First-principles data

r²SCAN on HSE06 geometries run on monoclinic zirconium dioxide, complex of a missing O atom and a Ta-on-Zr substitution (v_{O}–Ta_{Zr}), charge state 0, total spin 1/2, O site with CN = 4 (avg. O–Zr 2.21 Å), point group ≈ C1 finished: total spin population on the O atoms = 0.25 electrons, total spin population on the Ta atoms = 0.56 electrons, total spin population on the Zr atoms = 0.19 electrons